First-principles data

## Si vacancy with 3 N in place of 3 C beside it near the interface of SiO2 on the polar faces of 4H-SiC, 3.2 Å deep in 4H-SiC, interface 1, Si-face (0001) 4H-SiC/SiO2
r2SCAN results
remark: one site in one model; the same calculation in HSE06 missed its lab check
(0/-1) charge transition level above the VBM of 4H-SiC: 1.05 eV